Calculated properties

We ran HSE06 hybrid DFT on O in an interstitial position neighboring Se at a substitutional site (O_{i}–Se_{Si}) in diamond cubic Si [Fd-3m, no. 227] (total magnetization (μB): 0 for q = +2, 1 for q = +1) (remark: such energies were too low in their lab check) and found that its vertical emission energy if radiative (electron capture at charge +2) is 0.50 eV, its vertical photoionization energy (electron release from charge +1) is 0.59 eV, its vertical emission energy if radiative (hole capture at charge +1) is 0.55 eV and its vertical photoionization energy (hole release from charge +2) is 0.64 eV.

When polar orthorhombic (Pca21) ZrO2 with Sr on 3.12% of the cation sites and compensating vacancies on 1.56% of the O sites ((001) thin film, +2% epitaxial strain, one Zr31SrO63 SQS supercell, lowest unconstrained path found for ferroelectric switching of 32 f.u.) is calculated with HSE06 on r²SCAN+rVV10 geometries, the calculated band gap (at the transition state) is 5.1 eV.

When the aqueous equilibrium [Ni(C2H6O7P2)(H2O)4] ⇌ [Ni(C2H5O7P2)(H2O)4]⁻ + H⁺ (ligand, in any protonation state: 1-hydroxyethane-1,1-diphosphonate) is calculated with PBE0-D3(BJ)/SMD//B3LYP-D4 with 12 explicit outer waters (remark: the same calculation in ωB97M-V/SMD missed its lab check; the method's mean absolute error on like measurements is 2.2 log units), the pKa at 25 °C is 3.8.

When a free-standing (100) film of 6 cation layers cut from monoclinic (P21/c) Hf0.5Zr0.5O2 (Hf and Zr in alternate planes, at +1.5% biaxial strain, bare) is calculated with one-shot HSE06 on r²SCAN+rVV10 orbitals and geometries (remark: this method missed its lab check; the k-mesh can miss a band edge), the ionisation energy (from the bulk band edge, mean of both faces) is 8.62 eV.

When the removal of one surface atom as InH3(g) on initially clean InP(110) after adsorption of 8.2 H atoms per nm² (surface area of 1.47 nm² per cell) is calculated with HSE06//r²SCAN+rVV10 (remark: not checked against measurements; an upper bound), the removal energy (at the easiest site found, with any ligands taken from the surface) is 5.79 eV.

We ran CCSD(T)//PBE0-D3(BJ) on the gas-phase reaction Cd(NEtMe)2 → CdH(NEtMe) + MeN=CHMe (remark: not checked against measurements) and found that its activation enthalpy at 298 K (one step) is 168.9 kJ/mol.

We ran r²SCAN-D4//ωB97X-D3(BJ) on dissociative electron attachment to gas-phase CF3OH yielding F⁻ and CF2OH (parent molecule: trifluoromethanol) (remark: not checked against measurements) and found that its thermochemical threshold energy at 0 K is 2.02 eV.

When the gas-phase dissociative electron attachment e⁻ + SO2F → SOF + O⁻ is calculated with B2GP-PLYP-D3(BJ)//ωB97X-D3(BJ) (remark: not checked against measurements), the thermochemical threshold energy at 0 K is 2.18 eV.

We ran r²SCAN ΔSCF on O on Se's site next to interstitial H in 2H-WSe2 [P63/mmc] (2H polytype, at the measured lattice, charge -1, atom: O with 1 H at 1.00 Å and 3 W at 2.21 Å, part of the defect) (remark: such values missed their lab check) and found that its core-level O 1s binding-energy shift (relative to O on Se's site at charge 0) is 1.06 eV, its initial-state part of the O 1s shift (relative to O on Se's site at charge 0) is 0.62 eV and its final-state (screening) part of the O 1s shift (relative to O on Se's site at charge 0) is 0.44 eV.

When an isolated Rh adatom on Rh(111) with in-surface Ti at a concentration of 1/4 ML is calculated with DFT (PBEsol) (remark: not checked against measurements; the added element's arrangement is assumed), the hopping diffusion barrier in the easiest direction is 0.487 eV.

We ran rev-vdW-DF2 on the reaction Sc(MeCp)3* → Sc(MeCp)2* + (MeCp)* on Al/Sc-terminated Al3Sc(111) (remark: this method missed its lab check; only an estimate, as no saddle converged) and found that its activation barrier from the adsorbed reactant is 0.79 eV and its energy of the transition state relative to the gas-phase reactant is -0.84 eV.

When monoclinic Y5Ir2 [C2/c, no. 15] (r2SCAN-optimized geometry with lattice parameters b < c < a) is calculated with LAK + Boltzmann transport with a constant relaxation time (remark: the same calculation in r2SCAN missed its lab check on Hall coefficients for a constant mean free path; a component's sign depends on the scattering that is assumed), the ordinary weak-field Hall coefficient at 295 K (negative if electron-like) (averaged over directions) is -5.10 ×10⁻¹⁰ m³/C.

We ran PBE0-D3(BJ)/SMD//B3LYP-D4 with no outer waters on the aqueous equilibrium [AuBr3(H2O)] + Br⁻ ⇌ [AuBr4]⁻ + H2O (remark: the same calculation in ωB97M-V/SMD missed its lab check; the method's mean absolute error on like measurements is 8.8 log units) and found that its log10 of the binding constant at 25 °C is 16.7.

We ran rev-vdW-DF2 on MoO(NH)(OH)* decomposition to MoO(OH)N* + H* over Mo/N-terminated β-Mo2N(001) (remark: this method missed its lab check) and found that its activation barrier from the adsorbed reactant is 0.91 eV.

We ran rev-vdW-DF2//r²SCAN+rVV10 on the reaction HfCl4 → HfCl3* + Cl* at a full inhibitor layer of hexafluoroacetylacetone (enol) (bound by Hhfac → C5HO2F6* + ½ H2; 2.5 per nm²) on clean (0001) facet of Ru (A = 1.57 nm² per cell) (remark: not checked against measurements; the inhibitors move aside, over an unknown barrier) and found that its reaction energy (from the separated reactants to the adsorbed products) is -0.28 eV.

We ran HISS on substitutional N at the O site in amorphous InGaZnO4 (O site coordinated by one Zn (1.97 Å), one Ga (2.01 Å) and two In (2.11, 2.54 Å) in the pristine host, Fermi level at CBM, relative to ½N2 and ½O2) (remark: a learned potential made the glass; not checked against measurements, and a related check on crystals missed; a single hole may be bound too weakly; one site in one model) and found that its formation energy (charge 0) is 4.88 eV.

We ran HSE06-D3(BJ)//r²SCAN+rVV10 on a neutral Sn atom on Si's site in clean Si(001)-2×1, calculated in a cell of four dimers (1.18 nm² cell) (remark: r2SCAN+rVV10 missed its lab check) and found that its segregation energy from the ninth atomic layer to the top atomic layer (negative if favourable) is -0.91 eV, its segregation energy from the ninth atomic layer to the second atomic layer (negative if favourable) is -0.25 eV, its segregation energy from the ninth atomic layer to the third atomic layer (between the dimer rows) (negative if favourable) is -0.31 eV, its segregation energy from the ninth atomic layer to the third atomic layer (under a dimer row) (negative if favourable) is 0.03 eV, its segregation energy from the ninth atomic layer to the fourth atomic layer (between the dimer rows) (negative if favourable) is -0.23 eV and its segregation energy from the ninth atomic layer to the fourth atomic layer (under a dimer row) (negative if favourable) is 0.17 eV.

When oxygen interstitial (O_i) in a-In-Ga-Zn-O with In:Ga:Zn = 1:3:6 (at a site where it rests at charge 0 as a peroxide ion, with O bonded to Ga at 1.93 Å, Ga at 1.95 Å, and O bonded to Zn at 1.97 Å, Zn at 2.05 Å, Fermi level at the conduction band minimum, against ½O2) is calculated with DD-PBE0 (remark: a learned potential made the glass; not checked against measurements, and a related check on crystals missed; one site in one model), the formation energy (charge 0) is 0.97 eV and the formation energy (charge -2) is -2.39 eV.

We ran r²SCAN+rVV10//rev-vdW-DF2 on Ni(PF3)4(g) + 2 SiH3Cl(g) → NiSi2(s) + 4 PF3(g) + 2 H2(g) + 2 HCl(g) (remark: this method missed its lab check, putting depositions too far uphill) and found that its electronic reaction energy is 2.79 eV, its reaction free energy with each gas at 1 bar (200 °C) is -0.78 eV, its reaction free energy with each gas at 1 bar (300 °C) is -1.44 eV and its reaction free energy with each gas at 1 bar (400 °C) is -2.11 eV.

When tricarbonyl(1,3-cyclohexadiene)ruthenium adsorbed on clean (110) facet of Mo (1.12 nm² slab cell, gas phase at 10 Pa) is calculated with transition-state theory on rev-vdW-DF2//r²SCAN+rVV10 (remark: this method missed its lab check on desorption), the log10 of the equilibrium fractional coverage by the intact molecule, ignoring reactions (250 °C) is 0.0.

We ran optB88-vdW//rev-vdW-DF2 on the formation of adsorbed Cp and H from adsorbed cyclopentadiene on the Al3Ta(110) slab terminated by aluminum (remark: the same calculation in rev-vdW-DF2 missed its lab check) and found that its activation barrier from the adsorbed reactant is 0.67 eV and its energy of the transition state relative to the gas-phase reactant is -0.29 eV.

When the reactant complex of the gas-phase protolysis NbCl5 + H2O2 → Nb(OOH)Cl4 + HCl (singlet) is calculated with ωB97M-V//ωB97X-D3(BJ) (remark: not checked against measurements), the enthalpy at 298 K relative to the separated reactants is -63.5 kJ/mol.

When the third transition state in the aqueous cleavage of the Si-N bond of Si(OPO(OH)2)(OH)2-NHSiH3 (a cluster model of nitride in phosphoric acid) by water (3 further explicit waters, in pure water, associative path; at this point: Si-N breaks) is calculated with ωB97M-V/SMD//B3LYP-D4, the Si-N Wiberg bond order (bond to the leaving group) is 0.16, the intrinsic atomic orbital charge on the central Si is 1.91 e and the intrinsic atomic orbital charge on the leaving N is -0.99 e.

We ran ωB97M-V//ωB97X-D3(BJ) on gas-phase bond cleavage in ZrHCl3⁻ yielding ZrCl3 + H⁻ (remark: not checked against measurements) and found that its dissociation energy at 0 K is 3.68 eV.

When Ga-site Sb (Sb_{Ga}) in CuAu-ordered Ga0.5Al0.5As [P-4m2, no. 115] (chemically ordered alloy) is calculated with r2SCAN meta-GGA, the unpaired electrons (charge +2) is 0.0, the unpaired electrons (charge +1) is 1, the unpaired electrons (charge 0) is 0.0 and the local moment on the Sb atom (charge +1, in its PAW sphere) is 0.08 μB.

When the gas-phase ion-pair formation e⁻ + Rh(hfac)(CO) → Rh(hfac)⁻ + CO⁺ + e⁻ (hfac: hexafluoroacetylacetonato) is calculated with B2GP-PLYP-D3(BJ)//ωB97X-D3(BJ) (remark: not checked against measurements), the thermochemical threshold energy at 0 K is 14.86 eV.

We ran PBEsol + a Boltzmann size-effect model on LuPdAl [P-62m] ((10-11) top surface, current in that plane and perpendicular to [-12-10], single crystal with fully diffuse surfaces) (remark: not checked against measurements; its bulk resistivity comes from a calculation that missed its lab check; the lattice has imaginary phonons at 295 K in one or more functionals) and found that its square-wire resistivity at 295 K (5 nm wide) is 68.0 μΩ cm, its square-wire resistivity at 295 K (10 nm wide) is 49.3 μΩ cm and its square-wire resistivity at 295 K (20 nm wide) is 40.4 μΩ cm.

When Sb grain-boundary diffusion in fcc Cu along the Σ5 (310)[001] symmetric tilt boundary is calculated with RPBE (remark: the same calculation in r2SCAN missed its lab check; may depend on the cell's width), the migration barrier of the pair of substitutional Sb and a vacancy on Cu sites (along [1-30]) is 1.12 eV.

We ran r²SCAN+rVV10 on pseudomorphic Os on monolayer h-BN (2-layer film) and found that its work function is 5.30 eV, its shortest distance from the first layer to substrate N is 3.41 Å, its Bader charge per atom of the first layer is 0.00 e, its magnitude of the top layer's Hirshfeld spin moment per atom is 0.00 μB and its top layer's d-band centre relative to the Fermi level is -2.37 eV.

When the gas-phase dissociation Ru(allyl)(CO) → Ru(allyl) + CO is calculated with CCSD(T)//ωB97X-D3(BJ) (remark: not checked against measurements; some of this molecule's thresholds have a large triples correction), the bond dissociation energy at 0 K is 2.11 eV.

When the reaction MoCl5 → MoCl4* + Cl* at a full inhibitor layer of methanethiol (bound by MeSH → CH3S* + ½ H2; 8.1 per nm²), less one molecule per cell, on clean (110) facet of W (A = 1.48 nm² per cell) is calculated with optB88-vdW//r²SCAN+rVV10 (remark: not checked against measurements; a product has no bond to the surface, and might desorb; the reference layer relaxed to a lower form), the reaction energy (from the separated reactants to the adsorbed products) is -1.41 eV.

We ran binary-encounter-Bethe (BEB) theory on Hartree-Fock orbitals with an ωB97M-V threshold on gaseous Mo(cod)(CO)2 (name: dicarbonyl(1,5-cyclooctadiene)molybdenum) (remark: not checked against measurements; Hartree-Fock's electronic state may differ from DFT's) and found that its total electron-impact ionization cross section at 50 eV is 28.5 Å², its total electron-impact ionization cross section at 70 eV is 30.3 Å², its total electron-impact ionization cross section at 100 eV is 29.8 Å², its total electron-impact ionization cross section at 200 eV is 23.9 Å², its total electron-impact ionization cross section at 500 eV is 14.2 Å² and its total electron-impact ionization cross section at 1000 eV is 8.65 Å².